Computed values

PBEsol run on HfSe4 (space group P4/mcc) finished: K_0 = 38 GPa
MEAM (force field) run on Pt3Cu4 (space group I4/mmm) finished: K_0 = 178 GPa
PET-OMAD-S (machine-learned potential) run on ordered Na0.25Li0.75HSe (space group P2, #3) finished: K_0 = 16 GPa
PBEsol run on ordered InAs0.4Sb0.6 (space group Cm, #8) finished: K_0 = 47 GPa
PET-OMat-S (machine-learned potential) run on Mg3DyY2ZnSi2 (space group Amm2, #38) finished: K_0 = 68 GPa
PBEsol run on In2AlGaSe6 (space group P1) finished: K_0 = 29 GPa
PET-OMat-S+D3(BJ) (machine-learned potential) run on tetragonal zircon bismuth vanadate (space group I4_1/amd, #141) finished: K_0 = 122 GPa [expt.: BiVO4 (C2/c): bulk modulus = 150 GPa]
PET-OMat-S (machine-learned potential) run on Mo2RhCo (space group Pmmm, #47) finished: K_0 = 250 GPa
rVV10 run on barium diselenite (space group C2/c, #15) finished: K_0 = 32 GPa
PBEsol run on PdAgZn2 (space group P4/mmm, #123) finished: K_0 = 133 GPa
SevenNet-0 (machine-learned potential) run on silver aluminum telluride (space group Pmn2_1, #31) finished: K_0 = 38 GPa
SevenNet-0 (machine-learned potential) run on Zr12C6As2PSe3 (space group P-62m, #189) finished: K_0 = 148 GPa
MACE-MPA-0 (machine-learned potential) run on TiTaGe (space group P-62m, #189) finished: K_0 = 195 GPa
r2SCAN run on Li2TlAsS4 (space group I-42m) finished: K_0 = 31 GPa
PBEsol run on ordered Cd0.25Hg0.75Se0.5Te0.5 (space group R3m, #160) finished: K_0 = 46 GPa
MACE-MPA-0 (machine-learned potential) run on ScPdGa (space group P-6m2, #187) finished: K_0 = 93 GPa
PET-MAD-S 1.6 (machine-learned potential) run on FrCsTeCl6 (space group F-43m, #216) finished: K_0 = 15 GPa
r2SCAN run on TlHgInBr3Cl3 (space group P1, #1) finished: K_0 = 14 GPa
PBEsol run on ZrMo3C2N2 (space group C2/m, #12) finished: K_0 = 320 GPa
PBEsol run on SrAuBiSe3 (space group P21/m) finished: K_0 = 47 GPa
PET-MAD-S 1.6 (machine-learned potential) run on Ta3NbN5 (space group Cm, #8) finished: K_0 = 265 GPa
EAM (force field) run on PtCu2Ag3 (space group Cm) (remark: doubtful: it relaxed to a cell whose proportions differ from the given one's by over 8%) finished: K_0 = 135 GPa
PBEsol run on Y2CoIr2Rh (space group C2/m, #12) finished: K_0 = 190 GPa
PBEsol+D3 run on rock-salt strontium polonide finished: K_0 = 37 GPa